DFT-PBEsol predicts that Ag₂LaSrGe₂ in #164 (remark: doubtful: it relaxed to a cell whose proportions differ from the given one's by over 8%) has a density of states within about 0.2 eV of the Fermi energy of 0.634 states/eV per atom, a GH of 33.02 GPa, a Young's modulus (Voigt–Reuss–Hill average) of 83.72 GPa, a C11 of 130.8 GPa, a C12 of 37.91 GPa and a C13 of 43.54 GPa.
DFT (LDA) predicts that LiBaN in Pnma has a V/N of 18 A^3/atom.
DFT (LDA) gives NiCu₃ in #225 (fixed Cu₃Al cell) a total magnetic moment per atom of 0.0 μB/atom.
PBEsol+DMFT gives Zn₄CoMn in #123 (ε = -3% along [100], all other strain components zero) a theoretical band gap Eg of 0.0 eV.